| formula | space group | system | method | V/N [Å^3/atom] |
|---|---|---|---|---|
| HfTi7Si8 | Pm, #6 | uniaxial strain ∥ [100]: -2.4% | r²SCAN | 14.8 |